Task: estimate the HSE result for Pd substituting for Ir in Mg3Y3Ir2Al (P31m) (1 in 6) (remark: doubtful: it includes the strain energy of another functional's geometry).
Answer: substitution energy -0.4 eV

Task: estimate the SevenNet-0 (machine-learned potential) result for substitutional Si on the Sb site (site 3 of 3) in Ga4AlAs2Sb3 (Cm) (1 in every 9 substituted).
Answer: substitution energy 0.6 eV

Q: What does GGA-PBEsol give for substitutional Te on the Po site in Cs2PoAt6 (Fm-3m) (1 in every 4 substituted)?
A: The substitution energy is 0.3 eV.

Task: estimate the optPBE-vdW result for substitutional Mg on the Mn site (6-fold site) in Cr3Mn3Te8 (R-3m) (1 in every 6 substituted) (remark: doubtful: it includes the strain energy of another functional's geometry).
Answer: substitution energy -1.4 eV

Q: What does GGA-PBEsol give for substitutional Au on the Cd site in CdSnO3 (cadmium metastannate) (Pnma) (1 in every 8 substituted)?
A: The substitution energy is 3.7 eV.

Task: estimate the PET-OMat-S (machine-learned potential) result for Al substituting for Co in Ta2Co (I4/mcm) (1 in 8).
Answer: substitution energy 0.7 eV

Q: What does GGA-PBEsol give for substitutional Zn on the Mg site (5-fold site) in Mg5Si3 (I4/mcm) (1 in every 40 substituted) (remark: doubtful: the cells may differ in a second way, such as a distortion that only some of them made, so their differences needn't come from the stated change)?
A: The substitution energy is 0.6 eV.

Task: estimate the LDA result for In substituting for Al in Cu2Sb-type MnAlGe (P4/nmm) (1 in 8) (remark: doubtful: it includes the strain energy of another functional's geometry).
Answer: substitution energy 1.1 eV

Task: estimate the PET-OMat-S (machine-learned potential) result for substitutional Pt on the Ag site in Ca2IrAgC (P4/mmm) (1 in every 6 substituted).
Answer: substitution energy -0.5 eV

Task: estimate the GGA-PBEsol result for Si substituting for P (site 2 of 3) in In6P3AsSb2 (Pm) (1 in 6) (remark: doubtful: it includes the strain energy of another functional's geometry).
Answer: substitution energy 1.2 eV

Task: estimate the r²SCAN+rVV10 result for substitutional Ti on the Sn site in chalcopyrite zinc tin arsenide (1 in every 8 substituted).
Answer: substitution energy -0.4 eV

Task: estimate the HSE result for substitutional Ag on the Rh site (9-fold site) in Rh2Al5 (P6_3/mmc) (1 in every 8 substituted).
Answer: substitution energy 4.2 eV

Q: What does HSE give for substitutional O on the N site (site 4 of 4) in YScN2 (Cmmm) (1 in every 24 substituted) (remark: doubtful: it includes the strain energy of another functional's geometry)?
A: The substitution energy is -3.1 eV.

Q: What does r²SCAN give for substitutional Ge on the In site in Au2In (Cmc2_1) (1 in every 12 substituted)?
A: The substitution energy is 0.6 eV.

Q: What does r²SCAN+D3(BJ)-ATM+SOC give for substitutional Te on the Se site (6-fold site) in ScAgSe2 (R3m) (1 in every 14 substituted) (remark: doubtful: it includes the strain energy of another functional's geometry)?
A: The substitution energy is 0.7 eV.

Task: estimate the optB88-vdW result for substitutional Na on the Sn site in ζ′-Au5Sn (1 in every 4 substituted) (remark: doubtful: it includes the strain energy of another functional's geometry).
Answer: substitution energy -0.9 eV

Task: estimate the r²SCAN result for substitutional Ru on the Fe site in Mg2Fe3P (R-3m) (1 in every 12 substituted) (remark: not the ground state).
Answer: substitution energy -0.6 eV

Q: What does HSE give for substitutional Bi on the Te site (site 2 of 2) in Pb4SnSe2Te3 (C2/m) (1 in every 9 substituted) (remark: doubtful: it includes the strain energy of another functional's geometry)?
A: The substitution energy is 1.7 eV.

Task: estimate the r²SCAN result for substitutional Fe on the Co site in RbCoF3 (rubidium cobalt fluoride) (P4/mmm) (1 in every 6 substituted) (remark: doubtful: it includes the strain energy of another functional's geometry).
Answer: substitution energy -2.1 eV

Q: What does LDA give for N substituting for S (site 1 of 3) in BaCaGeS4 (P21/m) (1 in 16) (remark: doubtful: it includes the strain energy of another functional's geometry)?
A: The substitution energy is 3.3 eV.

Q: What does GGA-PBEsol give for S substituting for Te (3-fold site) in AgTe3I (Pmna) (1 in 24)?
A: The substitution energy is 0.0 eV.

Q: What does PBEsol+D3(BJ) give for substitutional Zn on the Ga site (site 2 of 2) in Ga3BP4 (P-4m2) (1 in every 12 substituted) (remark: doubtful: it includes the strain energy of another functional's geometry)?
A: The substitution energy is 0.9 eV.

Task: estimate the LDA result for Si substituting for P in CoPSe (Pca21) (1 in 8) (remark: doubtful: it includes the strain energy of another functional's geometry).
Answer: substitution energy 1.1 eV

Task: estimate the GGA-PBEsol result for substitutional Li on the Al site in purple gold (AuAl2) (1 in every 32 substituted) (remark: doubtful).
Answer: substitution energy 0.2 eV